Calculated properties

r2SCAN with the coupling to phonons run on hexagonal Zr₇Hf (space group P6̄m2) finished: r2SCAN Sommerfeld coefficient = 19.41 mJ/(mol K²)
r2SCAN with the coupling to phonons run on orthorhombic Y₃Ge₅ (space group Fdd2) finished: r2SCAN Sommerfeld coefficient = 13.85 mJ/(mol K²)
r2SCAN with the coupling to phonons run on orthorhombic Sn₅Pr₃ (space group Cmcm) finished: r2SCAN Sommerfeld coefficient = 26.76 mJ/(mol K²)
r2SCAN with the coupling to phonons run on monoclinic Sc₃AsSe₂ (space group C2/c) finished: r2SCAN Sommerfeld coefficient = 9.41 mJ/(mol K²)
r2SCAN with the coupling to phonons run on Sc2Ru12P7 (space group P-6) finished: r2SCAN Sommerfeld coefficient = 37.32 mJ/(mol K²)
r2SCAN with the coupling to phonons run on tetragonal AuRhLaGe₂ (space group P4/nmm) finished: r2SCAN Sommerfeld coefficient = 8.57 mJ/(mol K²)
r2SCAN with the coupling to phonons run on orthorhombic Sn₅Rh₃Ho₂ (space group Cmc2₁) finished: r2SCAN Sommerfeld coefficient = 13.23 mJ/(mol K²)
r2SCAN with the coupling to phonons run on Er4CdS2 (space group Cmcm) finished: r2SCAN Sommerfeld coefficient = 13.41 mJ/(mol K²)